Simulation summary

formula; system; functional; remark; oxygen-17 quadrupolar coupling C_Q [MHz]; asymmetry ηQ of the quadrupole coupling tensor
amorphous InGaZnO4 of low density (4.75 g/cm³); "O atom (neighbours Zn at 1.92 Å (which has 4 O), In at 2.01 Å (5 O), In at 2.19 Å (2 O); 3.15 Å from the defect) at an O vacancy holding one H (charge -1; as H on metal; the missing O was bonded to 2 In and 1 Ga; nearest metals Ga at 1.9 Å, In at 2.0 Å, In at 3.1 Å, Zn at 3.1 Å and In at 3.8 Å)"; LAK on r²SCAN geometries; "such values missed their lab check; a learned potential made the glass; it may ionize in a larger cell; metals trap two of the electrons, and in HSE06 such forms are almost never as stable as charge +1"; 4.13; 0.62